Computed values

Q: What does r2SCAN give for SrCaInN (space group Cmcm)?
A: The ρλ figure of merit along the worst transport axis is 438 ×10⁻¹⁶ Ω m².

Q: What does r2SCAN give for Sn2Si2O7 (space group P-1)?
A: The O 2p electron count per atom (filled states) is 5.1 and the centre of gravity of the occupied O 2p states with respect to the top of the valence band is -4.16 eV.

Task: estimate the r2SCAN result for Y2FeCoSi2 (space group P-4m2).
Answer: CIELAB lightness 71, CIE 1976 a* coordinate 3, color parameter b* 7 and CIELAB chroma 7

Q: What does r2SCAN give for Sc(H2PO4)3 (space group R3c)?
A: The energy above hull (E_hull) is 0.0 meV atom⁻¹, the atomisation energy per atom is 4.87 eV per atom and the ρ is 2.16 g/cm3.

Q: What does r2SCAN give for Sr5Pt2Au2 (space group Cmce)?
A: The ρλ figure of merit along the worst transport axis is 43.7 ×10⁻¹⁶ Ω m².

Task: estimate the r2SCAN result for zircon-type dysprosium orthovanadate.
Answer: average Bader charge of Dy 2.28 e, average Bader charge of V 2.27 e and average Bader charge of O -1.14 e

Task: estimate the r2SCAN result for CaRhPdAs2 (space group I-4m2).
Answer: electric field gradient (EFG) Vzz at arsenic nuclei 11.6 ×10²¹ V/m², As quadrupolar asymmetry parameter ηQ 0.21, unsigned quadrupole coupling constant (QCC) of As 87.4 MHz and As NQR frequency ν_NQR (highest line) 44.0 MHz

Q: What does r2SCAN+U shifted to the HSE06 gap give for Ni4Nb2O9 (space group Pbcn)?
A: The direct absorption onset at α = 1 μm⁻¹ is 4.03 eV, the calculated onset–gap separation (E_onset − E_gap) is 0.12 eV, the direct absorption onset at α = 10 μm⁻¹ is 4.54 eV, the direct contribution to the absorption coefficient at 589 nm is 0.00 per μm and the photovoltaic efficiency limit of a 0.5 μm film from direct optical transitions is 0.0 %.

Q: What does r2SCAN give for Sr2PtCuIn4 (space group Amm2)?
A: The D(EF) is 0.40 per eV per atom.

Task: estimate the r2SCAN result for La4SnCBi (space group Cmcm).
Answer: bismuth 6p band centre (filled states only, Fermi level at zero) -2.52 eV

Q: What does r2SCAN give for Ba2Ir3O9 (space group I23)?
A: The ρ is 7.83 g/cm3.

Q: What does r2SCAN give for PdSnSb (space group P2_1/c)?
A: The plasma frequency ωp is 2.60 eV, the root mean square (RMS) electron velocity on the Fermi surface is 5.55 ×10⁵ m/s, the interconnect figure of merit ρλ is 44.0 ×10⁻¹⁶ Ω m², the plasma frequency along the direction where it is lowest is 2.32 eV, the ωp,max is 3.03 eV and the ρλ product along the best axis is 35.2 ×10⁻¹⁶ Ω m².

Task: estimate the r2SCAN+rVV10 result for C10H10Cl4MnN2 (space group C2/c).
Answer: calculated direct band gap 0.71 eV

Q: What does r2SCAN give for Sr2Pt3Ga4Sn (space group P-4m2)?
A: The plasma frequency ωp is 4.71 eV, the root mean square (RMS) electron velocity on the Fermi surface is 6.18 ×10⁵ m/s, the interconnect figure of merit ρλ is 14.1 ×10⁻¹⁶ Ω m², the plasma frequency along the direction where it is lowest is 2.65 eV, the ωp,max is 5.45 eV and the ρλ product along the best axis is 10.5 ×10⁻¹⁶ Ω m².

Task: estimate the r2SCAN+rVV10 shifted to the HSE06 gap result for C20H18S2 (space group Cmc2_1).
Answer: n (E ∥ a, λ = 589 nm) 2.08, refractive index along the b axis at 589 nm 1.76 and refractive index nc at 589 nm 1.85

Task: estimate the r2SCAN result for FePt6Ag (space group P4/mmm).
Answer: ρλ figure of merit along the worst transport axis 9.87 ×10⁻¹⁶ Ω m² and transport spin polarization Pt 23 %

Q: What does r2SCAN give for KLiAgF6 (space group C2)?
A: The site-projected magnetic moment of Ag is 0.38 μ_B.

Task: estimate the r2SCAN result for TmCoGa5 (space group P4/mmm).
Answer: R(450 nm) 62 %, R(550 nm) 53 %, R(633 nm) 51 % and R(650 nm) 52 %

Q: What does r2SCAN+rVV10 give for Ra2OBrF (space group P3m1)?
A: The average Bader charge of Ra is 1.59 e, the average Bader charge of O is -1.49 e, the average Bader charge of Br is -0.82 e and the average Bader charge of F is -0.87 e.

Task: estimate the r2SCAN result for CaPd4Si2 (space group P4_2/mnm).
Answer: Pd 4d electron count per atom (filled states) 9.3, palladium 4d band centre (filled states only, Fermi level at zero) -3.58 eV, Si 3p electron count per atom (filled states) 2.9 and silicon 3p band centre (filled states only, Fermi level at zero) -3.84 eV

Q: What does r2SCAN give for Ca6Ag5Sn (space group Immm)?
A: The average Bader charge of Ca is 1.34 e, the average Bader charge of Ag is -1.26 e and the average Bader charge of Sn is -1.75 e.

Q: What does r2SCAN+SOC give for CaAl2SiO6 (space group P1)?
A: The VB spin splitting is 1 meV and the SOC-induced conduction-band spin splitting is 0.00 meV.

Q: What does r2SCAN+U give for Ba5Co5O14 (space group C2)?
A: The C44 is 40.5 GPa, the C55 is 42.0 GPa, the C66 is 59.2 GPa, the C15 is 0.7 GPa, the C25 is -0.1 GPa and the C35 is -1.7 GPa.

Q: What does r2SCAN give for MnNiZn2 (space group I4/mmm)?
A: The Mn 3d electron count per atom (filled states) is 5.8, the manganese 3d band centre (filled states only, Fermi level at zero) is -3.19 eV, the Ni 3d electron count per atom (filled states) is 9.0, the nickel 3d band centre (filled states only, Fermi level at zero) is -2.06 eV, the Zn 3d electron count per atom (filled states) is 10 and the zinc 3d band centre (filled states only, Fermi level at zero) is -7.73 eV.